Simulation summary

GGA-PBE gives Fe substituting for Mg in MgZnSe2 (P-4m2) (1 in 8) an a-axis lattice constant of 4.120 Å, a length of lattice vector c of 5.877 Å, an average distance from the dopant site to its 4 nearest neighbors of 2.470 Å and a ΔV_atom/V_atom of -0.964 %.

DFT-LDA gives I substituting for Te (next to 3 Mo) in TiMoTe4 (P-6m2) (1 in 16) a density of states N(E) averaged over approximately E_F ± 0.4 eV of 0.469 states/eV per atom.